G0W0 from r2SCAN run on tetragonal SnBaLi2S4 (I-42m) finished: computed direct–fundamental quasiparticle gap difference (G₀W₀, electron–hole interaction neglected) = 0.00 eV